As measured, Bi2Te2Se (R-3m) has a formation enthalpy of -112 kJ/mol.
Task: estimate the r2SCAN meta-GGA result for Bi2Te2Se (space group P21/m).
Answer: energy of formation -0.24 eV per atom